Sr2MgSb2 (space group Cmc21) was studied in HSE06, where its ΔEf equals -1.07 eV per atom.

Within optB88-vdW, HfPt2Se3Te3 (space group Cm) (remark: doubtful: it includes the strain energy of another functional's geometry) is found to have a ΔEf of -0.58 eV per atom.

Within PBEsol, Ta2WCo12 (space group I4/m) is found to have a ΔEf of -0.06 eV per atom.

Within HSE06, Nb2VAu2 (space group I4/mmm) (remark: doubtful: it includes the strain energy of another functional's geometry) is found to have a ΔEf of -0.16 eV per atom.

Cd2HfSnO6 (space group P21/c) was studied in PBEsol, where its ΔEf equals -2.07 eV per atom.

SrAu2P (space group I-4m2) was studied in SevenNet-0 (machine-learned potential), where its ΔEf equals -0.73 eV per atom.

Within r2SCAN, Ba2ZnSeO6 (space group Fm-3m) is found to have a ΔEf of -1.98 eV per atom.

CdIrAl2 (space group Cmcm) was studied in SOGGA, where its ΔEf equals -0.37 eV per atom.

Within r2SCAN, LiCo6Ge6 (space group P6/mmm) is found to have a ΔEf of -0.13 eV per atom.

Within HSE06, TiRuO3 (space group P21/m) is found to have a ΔEf of -2.02 eV per atom.

Within LDA, CdS (space group R3m) (remark: doubtful: it includes the strain energy of another functional's geometry) is found to have a ΔEf of -0.66 eV per atom. Experiment gives CdS (P63mc) a formation enthalpy of -144 kJ/mol (298 K).

Zr3Pd4P2As2 (space group I-42m) was studied in HSE06, where its ΔEf equals -0.92 eV per atom.